With DFT-r2SCAN, we obtain for rhombohedral Fe4GeAs3 (R3) (no spin) a density of 8.41 g/cc, a crystal binding energy relative to isolated atoms of 3.59 eV/atom and a DOS(EF) of 1.494 per eV per atom.
Calculations on Tb2OSeF2 (P63/m) with DFT-r2SCAN yield a density of 7.76 g/cc and a signed distance to the hull of all other phases (positive above) of -10 meV per atom.
Calculations on orthorhombic MgNiGe (Pnma) with r²SCAN+rVV10 yield a density of 5.81 g/cc, a signed distance to the hull of all other phases (positive above) of -7 meV per atom, a crystal binding energy relative to isolated atoms of 3.96 eV/atom and a DOS(EF) of 0.39 per eV per atom.
With r²SCAN+rVV10, we obtain for rhombohedral Bi2AsSe (R-3m) a density of 8.75 g/cc, a signed distance to the hull of all other phases (positive above) of 97 meV per atom, a crystal binding energy relative to isolated atoms of 2.82 eV/atom and a DOS(EF) of 0.48 per eV per atom.
Calculations on monoclinic NdCd4O(BO3)3 (Cm) with DFT-r2SCAN yield a density of 5.93 g/cc and a signed distance to the hull of all other phases (positive above) of 14 meV per atom.
Calculations on orthorhombic PrRu2SiC (Cmcm) with DFT-r2SCAN yield a density of 8.08 g/cc, a signed distance to the hull of all other phases (positive above) of -42 meV per atom and a DOS(EF) of 0.48 per eV per atom.
With DFT-r2SCAN, we obtain for hexagonal ThB2C (P6/mmm) (no spin) a density of 8.81 g/cc, a crystal binding energy relative to isolated atoms of 7.00 eV/atom and a DOS(EF) of 0.211 per eV per atom.
Calculations on monoclinic VW2Mo2 (C2/m) with DFT-r2SCAN yield a density of 13.29 g/cc, a signed distance to the hull of all other phases (positive above) of 19 meV per atom, a crystal binding energy relative to isolated atoms of 6.44 eV/atom and a DOS(EF) of 0.43 per eV per atom.
Calculations on Ba2Sn2Bi (Immm) with r²SCAN+rVV10 yield a density of 6.53 g/cc, a signed distance to the hull of all other phases (positive above) of 127 meV per atom, a crystal binding energy relative to isolated atoms of 3.54 eV/atom and a DOS(EF) of 0.64 per eV per atom.
Calculations on tetragonal Na2Ga5Ge3 (P-4m2) with DFT-r2SCAN yield a density of 4.97 g/cc, a signed distance to the hull of all other phases (positive above) of 81 meV per atom, a crystal binding energy relative to isolated atoms of 2.89 eV/atom and a DOS(EF) of 0.23 per eV per atom.
With r²SCAN+rVV10, we obtain for L12 Zr3In a density of 7.31 g/cc, a signed distance to the hull of all other phases (positive above) of -44 meV per atom, a crystal binding energy relative to isolated atoms of 5.43 eV/atom and a DOS(EF) of 0.69 per eV per atom.
Calculations on trigonal SrMnSeO6 (P312) with r²SCAN+U yield a density of 4.67 g/cc and a signed distance to the hull of all other phases (positive above) of 81 meV per atom.
Calculations on orthorhombic KBa3Bi4O12 (Pmm2) with r²SCAN+rVV10 yield a density of 7.71 g/cc, a signed distance to the hull of all other phases (positive above) of 0 meV per atom, a crystal binding energy relative to isolated atoms of 4.50 eV/atom and a DOS(EF) of 0.11 per eV per atom.
With DFT-r2SCAN, we obtain for Ra4OF6 (P42/nmc) a density of 6.60 g/cc, a signed distance to the hull of all other phases (positive above) of 27 meV per atom and a crystal binding energy relative to isolated atoms of 5.03 eV/atom.
Calculations on monoclinic Cu2NiSiO5 (C2/m) with r²SCAN+U yield a density of 4.81 g/cc and a signed distance to the hull of all other phases (positive above) of 25 meV per atom.
With r²SCAN+rVV10, we obtain for monoclinic Cd2Sn2As3P (C2) a density of 5.47 g/cc, a signed distance to the hull of all other phases (positive above) of 2 meV per atom and a crystal binding energy relative to isolated atoms of 2.95 eV/atom.